Simulation summary

* F substituting for O at the (100) twin boundary in monoclinic HfO2, substituting on the most open O site, charge +1, one solute atom per 1.10 nm²: DFT (r2SCAN) (remark: not checked against measurements; no finite-size charge correction) segregation energy from substitutional solution in the HfO2 bulk (negative when the solute is bound) -0.01 eV